DFT results

When an S atom (bonded to 3 Mo at 2.36 to 2.37 Å; 3.2 Å from the defect's centre; 1.4 Å into the monolayer MoS2 from the other interface) at an S vacancy (charge -2; spin moment 2 μB; 1.6 Å into the monolayer MoS2 from the interface) in a stack of amorphous Al2O3 on monolayer MoS2 is calculated with PBEsol ΔSCF on HSE06+D3(BJ) geometries (remark: atoms' shifts narrowly missed their lab check; one small model of the interface), the initial-state part of the S 2p shift (relative to the mean line inside the monolayer MoS2 without the defect) is -1.14 eV and the final-state (screening) part of the S 2p shift (relative to the mean line inside the monolayer MoS2 without the defect) is 0.20 eV.